HSE06 on r2SCAN geometries predicts that an O atom (bonded to 2 Ga and 1 Zn at 1.84 to 1.96 Å) in amorphous multicomponent oxide with In, Ga and Zn cations in a mole ratio of 1:1:2 (quenched, defect-free, sample ID 4) (remark: such values missed their lab check; a learned potential made the glass) has an oxygen-17 quadrupolar coupling C_Q of 5.71 MHz.
vdW-DF2 gives adsorbed HfF4 on clean TiN(100) (non-dissociative adsorption, θ = 0.86 nm⁻²) a minimum Hf-N distance between adsorbate Hf and surface N of 1.99 angstrom.
DFT-PBEsol gives single-layer GeSe with the SnS-type structure (biaxial strain: -4%, starting geometry for relaxation: polar) (remark: not checked against measurements) an armchair lattice constant of 3.908 angstrom, a lattice parameter in the zigzag direction of 3.786 angstrom, an out-of-plane distance Δz between the two surface atomic planes of 2.74 angstrom, an armchair-axis polar displacement δ of the metal atoms of 0.102 angstrom, a 2D in-plane polarization Pin of 166 pC/m and a metal-ion effective charge averaged over its polar off-centering of 7.5 e.
DFT (r2SCAN) gives a-In-Ga-Zn-O (In:Ga:Zn = 4:1:1) containing an H_i defect (charge state +1, H forms a hydroxyl on an O with three In neighbours (2.17, 2.24, 2.33 Å), nearest other O 2.25 Å from H) (remark: a learned potential made the glass; this method's wavenumbers just missed their lab check) a harmonic ν(O-H) of 3544 1/cm, an O–H bond length of 0.977 angstrom and a Bader charge of the hydrogen atom of 0.60 e.
transition-state theory on r2SCAN+rVV10 gives the reaction O-H* + Mo(cht)(CO)3 → O-Mo(CO)3(cht·H)* (Mo(cht)(CO)3 = tricarbonyl(cycloheptatriene)molybdenum) on methylated amorphous SiO2 with 2.8 Si-CH3/nm² and 1.4 OH/nm² (model of SiOCH) (surface cell area 1.45 nm², p = 10 Pa) (remark: this method missed its lab check on sticking probabilities; a lower path may exist; a structure isn't fully relaxed; one patch of a glass that a learned potential made; the slab may have a lower form) an Arrhenius Ea of the reaction from the adsorbed state at 250 °C of 0.75 eV, a log10 of the pre-exponential factor for the reaction from the adsorbed state in s⁻¹ at 250 °C of 11.9, a log10 of the forward rate constant from the adsorbed state (s⁻¹) at 250 °C of 4.7, a log10(k_−1/s⁻¹) for the reverse step at 250 °C of 7.0 and a log10 of the forward rate per site in s⁻¹ at 250 °C, ignoring the reverse reaction of -2.8.
r2SCAN+rVV10//rev-vdW-DF2 predicts that the reaction NHN* → NH* + N* on Rh(211) (remark: not checked against measurements; the slab's lower magnetic state isn't used) has a ΔEr (each adsorbed species calculated separately) of -0.98 eV.
B2GP-PLYP-D3(BJ)//ωB97X-D3(BJ) predicts that gaseous CaF2 (name: calcium difluoride) (remark: not checked against measurements) has a VIE of 11.96 eV, an adiabatic IE of 11.08 eV, a vertical electron affinity of 0.57 eV, an electron affinity (adiabatic) of 0.77 eV and a vertical detachment energy of the anion of 0.94 eV.
DFT (r2SCAN) gives vacancy-assisted Ni migration in orthorhombic molybdenum mononitride (MoN) (No. 62) (on the Mo site, paired with a V_Mo, axes b < c < a) a QTAIM (Bader) net atomic charge of Ni at the saddle point of 0.61 e, a m_Ni at the TS of 0.33 μB, a saddle-point relaxation volume of -3.7 Å³, a shortest Ni-N interatomic distance at the saddle point of 1.99 angstrom and a shortest Ni-Mo interatomic distance at the saddle point of 2.45 angstrom.
r2SCAN+rVV10 predicts that polar orthorhombic ZrO2 (space group 29) with cation-site Cd at 6.25% and compensating O vacancies on 3.12% of the O sublattice (unstressed, disorder represented by a single Zr30Cd2O62 quasirandom cell) has a volume per cation of 34.13 Å³ and an average polar anion displacement relative to the fluorite structure of 0.274 angstrom.
LAK on r2SCAN geometries gives an O atom (bonded to 1 Ga and 3 Zn; 2.99 Å from the defect) at an O vacancy (charge 0; the missing O was bonded to 2 Ga and 1 Zn; nearest metals Ga at 1.4 Å, Ga at 1.6 Å, Zn at 1.7 Å, Zn at 3.3 Å and Zn at 3.4 Å) in amorphous oxide of Ga and Zn in the atomic ratio 1:5 (remark: such values missed their lab check; a learned potential made the glass; the sign means little, as η is near 1) an oxygen-17 quadrupolar coupling C_Q of -1.74 MHz.
ωB97M-V//ωB97X-D3(BJ) gives the gas-phase dissociative ionization e⁻ + Si(OH)2(OEt) → Si(OH)(OEt)⁺ + OH + 2 e⁻ (remark: not checked against measurements) a thermochemical reaction threshold ΔE(0 K) of 11.91 eV.
RPBE//rev-vdW-DF2 gives dissociation of H from adsorbed SiH3OC(CH3)(CHC(CH3)(O)), leaving SiH2OC(CH3)(CHC(CH3)(O))* with H* also adsorbed, on the Ni/Si-terminated (111) facet of NiSi (remark: not checked against measurements; a lower, chelated state may have been missed) a ΔEr (each adsorbed species calculated separately) of -0.96 eV.
B3LYP-D4/C-PCM with 12 explicit outer waters gives the [Ta(HPO4)(OH)3(H2O)2] species in an aqueous medium (octahedral, singlet, ligand bound by 1 phosphoryl O, protonated at phosphoryl O; ligand, in any protonation state: phosphate) an average Ta–O(phosphoryl) bond length of 2.003 angstrom, a mean Ta–OH bond distance of 1.902 angstrom, a d_avg(Ta–OH₂) of 2.221 angstrom, a count of donated hydrogen bonds to outer-sphere water of 6 and a number of H-bonds accepted from outer-shell waters of 6.
HSE06-D3(BJ)//r2SCAN+rVV10 gives the reaction N-H* + Hf(NMe2)4 → N-Hf(NMe2)3* + HNMe2 (Hf(NMe2)4 = tetrakis(dimethylamido)hafnium) on amorphous Si3N4 with F and NH surface densities of 4.3 and 4.3 nm⁻², respectively (A = 1.16 nm² per cell) (remark: r2SCAN+rVV10 missed its lab check on barriers; crowded by its periodic images; its edge-sharing tetrahedra may be unusually reactive; one patch of a glass that a learned potential made; the slab has a lower form) an activation energy from the adsorbed state of 0.58 eV and a transition-state energy relative to the separated reactants of -0.92 eV.
r2SCAN-D4/SMD//B3LYP-D4 predicts that the cleavage of the Ga–N bond by aqueous OH⁻ in the Ga(OH)2(H2O)-NHGa(OH)2(H2O) cluster model of GaN (hydrolytic pathway, 1 M etchant, 3 added explicit waters) (remark: this method missed its lab check; the change with temperature is unreliable; the metal has fewer neighbors than in many solids, so may react far more easily than its film; the metal may hold too few waters; ωB97M-V's barriers on metals are below measured ones; forms with a further bridge, which can be much lower, were left out) has a lg(k/s⁻¹) per bond from Eyring theory at 80 °C and c(etchant) = 1 mol/L of 3.9.
r2SCAN+rVV10 gives h-BN-like AlN with 8.33% La substitution on the cation sublattice, layers constrained to be planar (epitaxially strained to the (0001) plane of the wurtzite phase at +3% biaxial strain, single Al44La4N48 SQS) (remark: the same calculation in HSE06 missed its lab check) a calculated VBM–CBM gap (counting any defect levels) of 2.82 eV.
DFT (r2SCAN) predicts that amorphous Mo2C (remark: not checked against measurements; a learned potential made the glass) has a density of 9.02 g/cm³ and a rough bulk modulus of 280 GPa.
HSE06+rVV10 on r2SCAN+rVV10 geometries gives single Bi atom on freestanding pristine monolayer 1T-ZrS2 (remark: not checked against measurements; may not be converged) a barrier to cross the sheet from its landing position of 3.52 eV.
DFT (LDA) predicts that monoclinic (P21/c) HfO2 with Al on 12.5% of the cation sites and compensating vacancies on 3.12% of the O sites (stress-free, one quasi-random Hf28Al4O62 cell) (remark: not checked against measurements) has an average high-frequency dielectric constant ε∞ of 4.82.
hybrid DFT (HSE06) gives a vacancy of O in monoclinic HfO2 (P21/c) (in its lowest form at each charge) (remark: the supercell may bias an open shell's anisotropy; not checked against measurements) a P_min (q = +1, EF at VBM), lowest principal value of the elastic dipole tensor Pij (P > 0 for expansion) of -4.3 eV, a second-largest principal value of the elastic dipole tensor Pij at q = +1 with the Fermi level at the valence band edge (positive sign for expansion) of -1.3 eV and a most positive principal value of the elastic dipole tensor for charge state +1, Fermi level pinned at the VBM (positive for an expansive defect) of 0.2 eV.
CCSD(T)//ωB97X-D3(BJ) gives the gas-phase ion-pair formation e⁻ + c-C4F6 → C4F5⁺ (SMILES F[C]1C(F)=C(F)C1(F)F) + F⁻ + e⁻ (parent molecule: hexafluorocyclobutene) (remark: not checked against measurements) a thermochemical reaction threshold ΔE(0 K) of 9.77 eV.
r2SCAN+rVV10 predicts that the reaction Si-CH3 + H2O → Si-OH + CH4 of one molecule with one Si-CH3 bond in Si30C10O55H30 supercell representing OSG (SiCOH) with 1 terminal methyl per 3 Si (at one 1.83 Å bond picked as typical, with the attacked Si bonded to O at 1.61, O at 1.63, O at 1.65 and C at 1.83 Å, and the leaving C to 3 H and 1 Si at angles of 110°, 111° and 112° to the bond, in the product) (remark: the glass is a bond-switching model) has a q_Bader(attacked Si) of 3.26 e and a Bader charge of the oxygen from the molecule of -1.44 e.
rev-vdW-DF2 with spin-orbit coupling predicts that bilayer PtS2 (antiparallel, AbC AcB stacking) (bottom-up stacking notation, uppercase anions) (remark: not checked against measurements) has a valence band edge vs. the vacuum level above the top surface (at 0.27 of the way along Γ→K) of -5.939 eV, a wavefunction weight on layer 1 from the bottom at the valence band edge Ev of 56 %, a wavefunction weight on layer 2 from the bottom at the valence band edge Ev of 44 %, a conduction band minimum (CBM) relative to the top-side vacuum level, at 0.50 of the way from Γ to M of -4.907 eV, a fraction of the CBM state localized on layer 1 from the bottom of 37 % and a fraction of the CBM state localized on layer 2 from the bottom of 63 %.
DFT (r2SCAN) gives a F_i-Au_Si pair in diamond cubic silicon (N↑ − N↓ equivalent to 0 μB at q = +2 and 1 μB at q = +1) (remark: it has rearranged away from the named sites; one charge would lose its carrier to a band; such values missed their lab check) a relaxation energy in charge state +2, from the equilibrium geometry of charge state +1 of 0.08 eV, a Huang–Rhys factor for lattice relaxation after the charge-state change +1 → +2, evaluated in charge state +2 of 6.2, an effective vibrational quantum ħΩ at charge +2 along the generalized coordinate Q between charge states +2 and +1 of 12 meV, a relaxation energy in charge state +1, from the equilibrium geometry of charge state +2 of 0.06 eV, a Huang–Rhys factor for lattice relaxation after the charge-state change +2 → +1, evaluated in charge state +1 of 4.8 and an effective vibrational quantum ħΩ at charge +1 along the generalized coordinate Q between charge states +2 and +1 of 11 meV.
binary-encounter-Bethe (BEB) theory on Hartree-Fock orbitals with an ωB97M-V threshold gives gaseous CrCl3 (name: chromium trichloride) (remark: not checked against measurements; its ionization threshold is unsure; Hartree-Fock's electronic state may differ from DFT's) a Maxwellian electron-impact ionization rate coefficient at Te = 2 eV of 1.5e-16 m³/s, a Maxwellian electron-impact ionization rate coefficient at Te = 3 eV of 1.6e-15 m³/s, a Maxwellian electron-impact ionization rate coefficient at Te = 5 eV of 1.3e-14 m³/s and a Maxwellian electron-impact ionization rate coefficient at Te = 10 eV of 7.6e-14 m³/s.
ωB97M-V/SMD//B3LYP-D4 with 12 explicit outer waters predicts that the reaction [Pt(H2O)4]²⁺ + C6H4N3⁻ ⇌ [Pt(C6H5N3)(OH)(H2O)2]⁺ + H2O in aqueous solution (ligand, in any protonation state: benzotriazole) (remark: this method missed its lab check; the method's mean absolute error on like measurements is 1.8 log units) has a log10 of the complex formation constant at 25 °C of 14.1 and a standard Gibbs free energy of reaction at 25 °C of -80.6 kJ/mol.
RPBE on r2SCAN+rVV10 geometries predicts that one V atom on free-standing monolayer 1H-MoS2 with one Mo vacancy (remark: not checked against measurements; a trap on the path costs more to leave; leaving the opening costs more) has a barrier to cross the sheet from its landing position of 0.00 eV.
ωB97M-V/C-PCM//B3LYP-D4 predicts that attack by HF2⁻(aq) on the SiON model cluster Si(NHSiH3)2(OH)-OSiH3 with rupture of the Si–O bond (1 M etchant, 3 more waters treated explicitly, associative channel) (remark: this method missed its lab check) has a Gibbs free energy of the reactant complex relative to the separated reactants at 25 °C of 22.6 kJ/mol, a ΔG_TS1 relative to the sum of the isolated reactants (Si–F bond making, T = 25 °C) of 47.5 kJ/mol, a G_rel of the intermediate (adduct, 25 °C, separated reactants as reference) of 31.8 kJ/mol, a Gibbs free energy of TS2 (Si–O bond cleavage with H transfer) relative to the separated reactants at 25 °C of 51.9 kJ/mol and a Gibbs free energy of the product complex relative to the separated reactants at 25 °C of 11.2 kJ/mol.
r2SCAN+rVV10//rev-vdW-DF2 gives the reaction MoH2(cyclo[CCHCHCHCH])(Cp)* → MoH2(Cp)* + cyclo[CCHCHCHCH]* on Mo(321) (remark: this method puts whole depositions too far uphill) a ΔEr (each adsorbed species calculated separately) of -0.56 eV.
r2SCAN with HSE06 band edges gives the point defect P_O in B4 zinc oxide (growth conditions chosen to minimise the dopant's formation energy, chemical potentials of -0.73 eV (P) and -3.28 eV (O) referenced to the elements) (remark: not checked against measurements) a formation energy at the VBM for charge state +2 of 0.47 eV, a formation energy at the VBM for charge state +1 of 1.41 eV, a formation energy at the VBM for charge state 0 of 2.60 eV and a formation energy at the VBM for charge state -1 of 4.46 eV.
r2SCAN+rVV10 + transition-state theory with a kT/h prefactor gives a gallium dangling bond back-bonded to three nitrogen atoms near the interface of SiO2 on polar GaN faces (0.7 Å into the GaN from interface 1, the Ga face, (0001), of GaN against SiO2, total charge 0, reaction: Ga• + H2O → Ga-OH + H) (remark: one path at one site in one model; the released atom ends up bonded, not free; more than one step, with one saddle converged; not checked against measurements) an order of magnitude, log10(k/s⁻¹), of the forward rate with zero-point vibrational energy correction at 125 °C of -6.1 and an order of magnitude, log10(k/s⁻¹), of the forward rate with zero-point vibrational energy correction at 400 °C of 1.9.
hybrid DFT (HSE06) gives Se adsorbed on free-standing monolayer 1T-PtSe2 (remark: depends on the cell's size; such values missed their lab check) a (+1/0) thermodynamic transition level above the valence band edge of -0.21 eV, a donor ionization energy (+1/0) of 2.19 eV, a (+1/0) transition level referenced to vacuum of -6.35 eV, an acceptor ionization energy (0/-1) of 2.17 eV, a (0/-1) thermodynamic transition level below the conduction band edge of -0.20 eV and a (0/-1) transition level referenced to vacuum of -3.96 eV.